Compound; Symmetry; Case; Theory; Theoretical smallest direct gap [eV]
hexagonal SiSn; P6₃mc, #186; (112̄0) surface, H-passivated thin film, t = 6.3 Å; PBEsol; 2.245